compound	symmetry	system	functional	result
hexagonal Ir2Ta9S6	P-62m, hexagonal	iridium-193 Mössbauer spectra	r2SCAN	iridium isomer shift referenced to metallic iridium 2.39 mm/s
trigonal LaScIrO6	P-31c, trigonal	iridium-193 Mössbauer spectra	r2SCAN	iridium isomer shift referenced to metallic iridium 0.87 mm/s
La2Y3Ir2	C2/m	193Ir Mössbauer spectrum	r2SCAN	iridium isomer shift referenced to metallic iridium 2.74 mm/s
monoclinic Sr2BiIrO6	P21/c, monoclinic	iridium-193 Mössbauer spectra	r2SCAN	iridium isomer shift referenced to metallic iridium -0.30 mm/s
tetragonal TiIrPtGa	I-4m2, tetragonal	iridium-193 Mössbauer spectra	r2SCAN	iridium isomer shift referenced to metallic iridium -0.07 mm/s
monoclinic HfIrZn11	C2/m, monoclinic	iridium-193 Mössbauer spectra	r2SCAN	iridium isomer shift referenced to metallic iridium -0.49 mm/s
monoclinic La6CoIrAu2	P21/c, monoclinic	iridium-193 Mössbauer spectra	r2SCAN	iridium isomer shift referenced to metallic iridium 3.82 mm/s
orthorhombic MgTaIr2	Pmmm, orthorhombic	iridium-193 Mössbauer spectra	r2SCAN	iridium isomer shift referenced to metallic iridium 0.72 mm/s
L12 PaIr3	-	iridium-193 Mössbauer spectra	r2SCAN	iridium isomer shift referenced to metallic iridium 0.62 mm/s
monoclinic Sc2IrSi3	Cm, monoclinic	iridium-193 Mössbauer spectra	r2SCAN	iridium isomer shift referenced to metallic iridium 0.92 mm/s
orthorhombic FeCoRhIr	Pmmm, orthorhombic	iridium-193 Mössbauer spectra	r2SCAN	iridium isomer shift referenced to metallic iridium 0.58 mm/s
cubic HfTiIrCu	F-43m, cubic	iridium-193 Mössbauer spectra	r2SCAN	iridium isomer shift referenced to metallic iridium 2.21 mm/s; Ir quadrupole splitting 0.00 mm/s